When the third transition state in the aqueous cleavage of the Zr-N bond of Zr(OH)3-NHZr(OH)3 (a cluster model of the oxidised surface of a nitride of Zr) by H2O2 (keeping its O-O bond) (3 further explicit waters, etchant at 1 mol/L, a path on which the metal first binds the new group; at this point: Zr-O forms and H transfer) is calculated with B3LYP-D4/C-PCM, the d(Zr–N) for the bond to the leaving group is 2.362 Å, the unsigned wavenumber of the imaginary mode is 465 cm^-1, the Zr···O distance for the bond being formed is 2.176 Å and the angle between the incoming and leaving groups at the reaction center is 84 deg. We ran B3LYP-D4/C-PCM on the intermediate in the aqueous cleavage of the Zr-N bond of Zr(OH)3-NHZr(OH)3 (a cluster model of the oxidised surface of a nitride of Zr) by F⁻ (3 further explicit waters, etchant at 1 mol/L, a path on which the metal first binds the new group; at this point: with the bond whole and a new group other than water on the metal) and found that its d(Zr–N) for the bond to the leaving group is 2.287 Å, its Zr-F bond length (entering group) is 2.043 Å and its bond angle between the newly attached and departing groups is 87 deg. When the first transition state in the aqueous cleavage of the Zr-N bond of Zr(OH)3-NH2 (a cluster model of the oxidised surface of a nitride of Zr) by H3PO4 (3 further explicit waters, etchant at 1 mol/L, a path on which the metal first binds the new group; at this point: Zr-O forms) is calculated with B3LYP-D4/C-PCM, the d(Zr–N) for the bond to the leaving group is 2.366 Å, the unsigned wavenumber of the imaginary mode is 79 cm^-1, the Zr···O distance for the bond being formed is 2.974 Å and the angle between the incoming and leaving groups at the reaction center is 68 deg. When gaseous Zr(NH2) (name: amidozirconium) is calculated with ωB97X-D3(BJ) (remark: a ground state's spin is unsure), the Zr–N distance is 1.985 Å. When the first transition state in the aqueous cleavage of the Zr-N bond of Zr(OH)3-NH2 (a cluster model of the oxidised surface of a nitride of Zr) by F⁻ (3 further explicit waters, etchant at 1 mol/L, a path on which the metal first binds the new group; at this point: Zr-F forms) is calculated with B3LYP-D4/C-PCM, the d(Zr–N) for the bond to the leaving group is 2.425 Å, the unsigned wavenumber of the imaginary mode is 104 cm^-1, the Zr···F distance for the bond being formed is 3.070 Å and the angle between the incoming and leaving groups at the reaction center is 80 deg. We ran ωB97X-D3(BJ) on the reactant complex of the gas-phase reaction Zr(N(CH3)2)4 + cyclo[NHSiH2NHSiH2] → Zr(NHSiH2NHSiH2N(CH3)2)(N(CH3)2)3 (singlet; second reactant: a molecular model of a silazane ring of two Si; surface modeled: silicon nitride) and found that its Zr–N distance (bond broken in the reaction) is 2.34 Å, its bond order (Mayer) of the Zr–N bond broken on going from reactants to products is 0.35, its Si–N distance (bond broken in the reaction) is 1.73 Å, its bond order (Mayer) of the Si–N bond broken on going from reactants to products is 1.15, its d(Zr–N) for the bond formed by the reaction is 4.18 Å and its Mayer bond order (MBO) of the Zr–N bond created during the reaction is 0.00.